Simulation summary

HSE06 on r2SCAN geometries predicts that an In atom (neighbours O at 2.05, 2.11, 2.15, 2.17, 2.31 and 2.59 Å; nearest metal Zn at 3.06 Å; 5.27 Å from the defect) at an O vacancy holding one H (charge 0; as H on metal; the missing O was bonded to 1 In, 1 Ga and 1 Zn; nearest metals Ga at 1.9 Å, Zn at 1.9 Å, In at 2.5 Å, Ga at 2.6 Å and In at 2.9 Å) in glassy InGaZnO4 (remark: a learned potential made the glass; it may ionize in a larger cell; this form is never the stable one in HSE06) has a s contribution to the local spin moment in the PAW sphere of 0.004 electrons, a p spin population ρ_p inside the atom's PAW sphere of 0.002 electrons and a d-orbital spin population in the atom's PAW sphere of 0.001 electrons.